When monoclinic SrCa2CdBr8 (P2/m) is calculated with r²SCAN+rVV10, the Cd 4d orbital occupancy per atom is 10, the DOS-weighted average of E − E_VBM over occupied Cd 4d states is -7.00 eV, the Br 4p orbital occupancy per atom is 5.7 and the DOS-weighted average of E − E_VBM over occupied Br 4p states is -1.19 eV. When monoclinic NdMoReO8 (P2_1/c) is calculated with r²SCAN, the O 2p orbital occupancy per atom is 4.7 and the DOS-weighted average of E − E_VBM over occupied O 2p states is -2.01 eV. When YPtAu (I4mm) is calculated with r²SCAN, the Y 4d orbital occupancy per atom is 2.1, the occupied Y 4d band centre relative to EF is -2.82 eV, the Pt 5d orbital occupancy per atom is 9.1, the occupied Pt 5d band centre relative to EF is -2.56 eV, the Au 5d orbital occupancy per atom is 9.6 and the occupied Au 5d band centre relative to EF is -4.57 eV. When CsCuZn2Cl6 (C2/c) is calculated with r²SCAN+rVV10, the Cl 3p orbital occupancy per atom is 5.7 and the DOS-weighted average of E − E_VBM over occupied Cl 3p states is -3.57 eV. We ran r²SCAN+U+rVV10 on monoclinic Fr2Mn3Cl8 (C2/m) and found that its Mn 3d orbital occupancy per atom is 5.2, its DOS-weighted average of E − E_VBM over occupied Mn 3d states is -2.84 eV, its Cl 3p orbital occupancy per atom is 5.7 and its DOS-weighted average of E − E_VBM over occupied Cl 3p states is -2.37 eV. When orthorhombic Mn5Si (Amm2) is calculated with r²SCAN, the Mn 3d orbital occupancy per atom is 5.7, the occupied Mn 3d band centre relative to EF is -2.87 eV, the Si 3p orbital occupancy per atom is 3.4 and the occupied Si 3p band centre relative to EF is -4.10 eV. When hexagonal K4Er(P3O9)2Cl·3H2O (P6_3/m) is calculated with r²SCAN, the P 3p orbital occupancy per atom is 1.2, the DOS-weighted average of E − E_VBM over occupied P 3p states is -5.89 eV, the O 2p orbital occupancy per atom is 5.0, the DOS-weighted average of E − E_VBM over occupied O 2p states is -3.27 eV, the Cl 3p orbital occupancy per atom is 5.8 and the DOS-weighted average of E − E_VBM over occupied Cl 3p states is -0.14 eV. We ran r²SCAN on monoclinic Mo2Cr4Zn3C3 (C2/c) and found that its C 2p orbital occupancy per atom is 3.2 and its occupied C 2p band centre relative to EF is -5.19 eV.